First-principles data

When LiHfNS (space group R-3m) is calculated with DFT-r2SCAN, the formation enthalpy is -1.76 eV per atom.
When FeInBr3 (space group Pnma) is calculated with r2SCAN+U+rVV10, the formation enthalpy is -0.80 eV per atom.